First-principles data

r2SCAN gives OsNbSb (F-43m, No. 216) an energy of formation of -0.39 eV/atom. r2SCAN predicts that GaPH2Br2 (Imm2, No. 44) has an energy of formation of -0.55 eV/atom. PBEsol predicts that PdLaSb2 (P4/nmm, No. 129) has an energy of formation of -0.91 eV/atom. r2SCAN gives ZrF3 (zirconium(III) fluoride) (P4/ncc, No. 130) an energy of formation of -3.72 eV/atom. In experiments on ZrF3 (phase not stated), the formation enthalpy is -1441.6 kJ/mol.